Simulation summary

| compound | symmetry | system | theory | result |
|---|---|---|---|---|
| Y3ScAl8 | R3m | (10-11) surface, ending in Al over Y, 3 Al, Y, Al and Sc and, on the other side, ending in Y over 3 Al and Sc | r²SCAN | avg. surface energy γ_s 1.39 J/m^2; average tensile surface stress (τ_11 + τ_22)/2 1.5 N/m |
| monoclinic Hg2ZnSe3 | Cc, monoclinic | (110) surface, outermost layer Se, subsurface Hg and, on the other side, outermost layer Hg, subsurface Se and Zn | r2SCAN+rVV10 | avg. surface energy γ_s 0.49 J/m^2; average tensile surface stress (τ_11 + τ_22)/2 0.0 N/m |
| tetragonal SrIr4B4 | P4_2/n, tetragonal | (100) surface, outermost layer Sr, subsurface Ir and, on the other side, outermost layer Ir, subsurface IrB | r²SCAN | avg. surface energy γ_s 1.70 J/m^2; average tensile surface stress (τ_11 + τ_22)/2 -0.1 N/m |
| HfNiIrAl | F-43m | (100) surface, ending in half a plane of NiIr over HfAl | r²SCAN | avg. surface energy γ_s 2.58 J/m^2; average tensile surface stress (τ_11 + τ_22)/2 2.4 N/m |
| tetragonal In4Sb3Se | I-42m, tetragonal | (101) surface, outermost layer Se, subsurface In and, on the other side, outermost layer In, subsurface Sb and In | r2SCAN+rVV10 | avg. surface energy γ_s 0.40 J/m^2; average tensile surface stress (τ_11 + τ_22)/2 1.3 N/m |
| tetragonal Mn13Si3 | P4mm, tetragonal | (100) surface, outermost layer half a layer of Mn2Si2, subsurface 4 Mn | r²SCAN | avg. surface energy γ_s 1.89 J/m^2; average tensile surface stress (τ_11 + τ_22)/2 0.5 N/m |
| orthorhombic Y6GaAl2 | Immm, orthorhombic | (110) surface, outermost layer 2 Ga, subsurface Y and, on the other side, outermost layer Y, subsurface 2 Y | r²SCAN | avg. surface energy γ_s 1.16 J/m^2; average tensile surface stress (τ_11 + τ_22)/2 0.3 N/m |
| BaNdSn2S6 | Pmc21 | (011) surface, ending in 1.5 S (out of 2 S) over S and, on the other side, ending in 0.5 S (out of 2 S) over 2 S and S | r²SCAN | avg. surface energy γ_s 0.61 J/m^2; average tensile surface stress (τ_11 + τ_22)/2 0.2 N/m |
| Laves phase U2Fe3Ge | - | (0001) surface, outermost layer U, subsurface Ge and, on the other side, outermost layer 3 Fe, subsurface U | r²SCAN | avg. surface energy γ_s 1.72 J/m^2; average tensile surface stress (τ_11 + τ_22)/2 2.3 N/m |
| orthorhombic LaTaON2 | Fmmm, orthorhombic | (010) surface, outermost layer O, subsurface Ta2N2 and, on the other side, outermost layer La2N2, subsurface O | r²SCAN | avg. surface energy γ_s 1.52 J/m^2; occupied surface-state level above the bulk VBM 0.31 eV; average tensile surface stress (τ_11 + τ_22)/2 1.2 N/m |
| monoclinic Hg3SeS2 | Cc, monoclinic | (110) surface, outermost layer S, subsurface Hg and Se and, on the other side, outermost layer Hg, subsurface S and Hg | r2SCAN+rVV10 | avg. surface energy γ_s 0.42 J/m^2; average tensile surface stress (τ_11 + τ_22)/2 0.0 N/m |
| Sr2Si5N8 | Pmn21 | (001) surface, ending in Si over Sr | r²SCAN | avg. surface energy γ_s 2.30 J/m^2; average tensile surface stress (τ_11 + τ_22)/2 0.1 N/m |
| orthorhombic Ba6BiSe4 | Cmcm, orthorhombic | (001) surface, outermost layer BaBi, subsurface Ba and, on the other side, outermost layer Ba, subsurface Se and Ba | r2SCAN+rVV10 | avg. surface energy γ_s 0.55 J/m^2; average tensile surface stress (τ_11 + τ_22)/2 0.0 N/m |
| MgIr3Si7 | R-3c | (10-11) surface, ending in half a plane of IrSi over Mg and, on the other side, ending in half a plane of IrSi over Si, Si, IrSi and Si | r²SCAN | avg. surface energy γ_s 1.70 J/m^2; average tensile surface stress (τ_11 + τ_22)/2 0.6 N/m |
| monoclinic La2Ni2Al | C2/c, monoclinic | (001) surface, outermost layer Al, subsurface La and, on the other side, outermost layer La, subsurface 2 Ni | r²SCAN | avg. surface energy γ_s 1.24 J/m^2; average tensile surface stress (τ_11 + τ_22)/2 0.9 N/m |
| tetragonal RhAu2Zn3 | P4/mmm, tetragonal | (001) surface, outermost layer Zn, subsurface Rh and, on the other side, outermost layer Au, subsurface Zn and Au | r²SCAN | avg. surface energy γ_s 0.99 J/m^2; average tensile surface stress (τ_11 + τ_22)/2 1.1 N/m |